Computed values

HSE06 gives monoclinic Ge3S5Se in Cm (+2% biaxial strain in the (001) plane) a calculated lowest direct bandgap of 1.011 eV. PBEsol predicts that monoclinic InGaAlAs3 in Cc has an atomic volume of 24.4 Å3/atom. r2SCAN gives orthorhombic WV2TaC4 in Pmm2 a theoretical density of 10.78 g/cm³, a mean nearest-neighbor separation of 2.102 Å, a unit-cell edge length a of 3.037 Å, a unit-cell edge length b of 4.305 Å, a c of 6.063 Å and an average of the 6 shortest interatomic distances from the W site of 2.166 Å. HSE06 predicts that cubic Ba2IrNiO6 in Fm-3m (+3% biaxial strain in the (001) plane) has an atomic volume of 13.4 Å3/atom. optB88-vdW predicts that TaAlSi in Fdd2 has a calculated Eg of 0.00 eV. HSE06 gives Cs2SrHgCl6 in Fm-3m a formation energy per atom of -1.84 eV atom⁻¹. r2SCAN predicts that monoclinic GaAlS3 in Cc has an atomic volume of 22.0 Å3/atom. optB88-vdW predicts that WIrTiAl in F-43m has an atomic volume of 15.2 Å3/atom. PBEsol gives YMgRh2Ge2 in P-3m1 an intrinsic resistivity at 300 K of 19.3 uOhm cm. PBEsol gives orthorhombic ordered Mg0.5Cd0.5S0.5Se0.5 in Pmm2 a K0 of 54 GPa. HSE06 predicts that CsRb3K2As2 in P3m1 (at 3 GPa) has a calculated lowest direct bandgap of 1.006 eV. r2SCAN+D3(BJ) gives triclinic CdIn2TeSSe2 in P1 an electron band mass of 0.15 m_e. PET-MAD-S 1.6 (machine-learned potential) predicts that NaInZrF6 in P312 has an elastic tensor component C44 of 8.71 GPa, a ν (Hill average) of 0.365, a polycrystalline longitudinal sound velocity of 3.255 km s⁻¹, an aggregate shear-wave velocity VS of 1.502 km s⁻¹ and a Debye temperature derived from elastic moduli of 190.2 K. SevenNet-0 (machine-learned potential) gives Eu3Bi2 in P-3m1 (remark: without LO-TO splitting) a highest phonon wavenumber at q = 0 (without LO–TO splitting) of 81 cm-1. r2SCAN gives tetragonal V3Pd2 in I4/mmm (on the lattice of V3Au2) (remark: without LO-TO splitting) a highest phonon wavenumber at q = 0 (without LO–TO splitting) of 299 cm-1. PET-OMAD-S (machine-learned potential) predicts that tetragonal Sc2AgSi2 in P4/mbm (remark: without LO-TO splitting) has a highest phonon wavenumber at q = 0 (without LO–TO splitting) of 429 cm-1. PBEsol predicts that SrCaAu2Ga2 in P-3m1 (+0.75% uniaxial strain along [1-100]) (remark: without LO-TO splitting) has a highest phonon wavenumber at q = 0 (without LO–TO splitting) of 209 cm-1. HSE12 gives tetragonal HfTaSi2 in P4/mmm (on the lattice of HfTaAl2) (remark: doubtful) an average vF of 5.661 10⁵ m/s. MVS gives W2Cu3Zn in P4/mmm a density of states N(E) averaged over approximately EF ± 0.2 eV of 0.434 states/eV per atom. HSE06 gives tetragonal ordered Ag2LiIn0.5Ga0.5 in P4/mmm a calculated Eg of 0.00 eV. r2SCAN predicts that Be5Ti in P6/mmm has a density of states N(E) averaged over approximately EF ± 0.2 eV of 0.297 states/eV per atom, a Hill shear modulus of 140.4 GPa, an isotropic Young's modulus in the Voigt–Reuss–Hill (VRH) scheme of 309.8 GPa, an elastic tensor component C11 of 292.2 GPa, an elastic tensor component C12 of 64.60 GPa and an elastic tensor component C13 of 37.23 GPa. PET-OMat-S (machine-learned potential) gives orthorhombic NiAu2CuSn2 in Immm (at 8 GPa) an atomic volume of 17.0 Å3/atom. PBEsol predicts that tetragonal HfNbZn6 in P4/mmm has an elastic tensor component C33 of 177.9 GPa, an elastic tensor component C44 of 88.58 GPa, a ν (Hill average) of 0.287, a polycrystalline longitudinal sound velocity of 4.798 km s⁻¹, an aggregate shear-wave velocity VS of 2.622 km s⁻¹ and a Debye temperature derived from elastic moduli of 352.1 K. HISS gives cubic Rh2ZnAl in Fm-3m (+1% uniaxial strain along [001]) a calculated Eg of 0.00 eV.